DFT results

HfCl4 adsorbed on a full inhibitor layer of ethanol (bound by EtOH → C2H5O* + ½ H2; 6.7 per nm²), less one molecule per cell, on bare TiN(100) (1.78 nm² cell) was studied in transition-state theory on r2SCAN+rVV10 (remark: not checked against measurements; it binds more strongly between the inhibitors; with estimated vibrations), where its activation energy of non-dissociative desorption at 250 °C (Arrhenius) equals 0.42 eV, its base-10 logarithm of the Arrhenius A factor for non-dissociative desorption in s⁻¹ at 250 °C equals 16.5, its log10(k_des/s⁻¹) for molecular desorption at 150 °C equals 11.4, its log10(k_des/s⁻¹) for molecular desorption at 250 °C equals 12.4 and its log10(k_des/s⁻¹) for molecular desorption at 350 °C equals 13.0. Dicarbonyl(cyclopentadienyl)(ethyl)ruthenium adsorbed on amorphous Al2O3 with 7.2 OH per nm² (1.11 nm² cell) was studied in transition-state theory on r2SCAN+rVV10 (remark: not checked against measurements; includes a surface proton's move; one patch of a glass that a learned potential made; the slab has a lower form), where its activation energy of non-dissociative desorption at 250 °C (Arrhenius) equals 0.87 eV, its base-10 logarithm of the Arrhenius A factor for non-dissociative desorption in s⁻¹ at 250 °C equals 18.5, its log10(k_des/s⁻¹) for molecular desorption at 150 °C equals 8.2, its log10(k_des/s⁻¹) for molecular desorption at 250 °C equals 10.2, its log10(k_des/s⁻¹) for molecular desorption at 350 °C equals 11.5 and its log10(k_des/s⁻¹) for molecular desorption at 450 °C equals 12.4. Tetrakis(dimethylamido)hafnium adsorbed on a full inhibitor layer of (dimethylamino)trimethylsilane (bound by SiMe3(NMe2) + H* → SiC3H9* + C2H7N; 2.5 per nm²) on a-HfO2 with a surface OH coverage of 6.7 per nm² (1.19 nm² cell) was studied in transition-state theory on rev-vdW-DF2//r2SCAN+rVV10 (remark: not checked against measurements; one patch of a glass that a learned potential made; with estimated vibrations), where its activation energy of non-dissociative desorption at 250 °C (Arrhenius) equals 0.64 eV, its log10(k_des/s⁻¹) for molecular desorption at 150 °C equals 11.4 and its log10(k_des/s⁻¹) for molecular desorption at 250 °C equals 12.9. Within transition-state theory on r2SCAN+rVV10, bis(acetylacetonato)dicarbonylruthenium adsorbed on a full inhibitor layer of (dimethylamino)trimethylsilane (bound by SiMe3(NMe2) → SiC5H14N* + ½ H2; 1.9 per nm²), less one molecule per cell, on clean ruthenium (0001) surface (1.57 nm² cell) (remark: not checked against measurements; with estimated vibrations) is found to have an activation energy of non-dissociative desorption at 250 °C (Arrhenius) of 2.88 eV, a base-10 logarithm of the Arrhenius A factor for non-dissociative desorption in s⁻¹ at 250 °C of 20.4, a log10(k_des/s⁻¹) for molecular desorption at 150 °C of -13.9, a log10(k_des/s⁻¹) for molecular desorption at 250 °C of -7.3 and a log10(k_des/s⁻¹) for molecular desorption at 350 °C of -2.9.